## P6/mmm MgB2(0001) on Fm-3m Na2O(110), fit 4
r2SCAN+rVV10 with HSE06 band edges results
remark: this method failed a lab check: a barrier's change between two metals on one substrate
Schottky barrier height for electrons: -0.0386 eV
Schottky barrier height for holes: 3.63 eV

## hexagonal tungsten diboride (0001)/cubic copper(110) stack, coincidence cell 4
r2SCAN+rVV10 results
work of separation W_sep: 4.11 J m-2
shortest nearest-neighbour distance across the interface: 2.49 Å
contact potential difference Φ(film) − Φ(substrate): 0.366 eV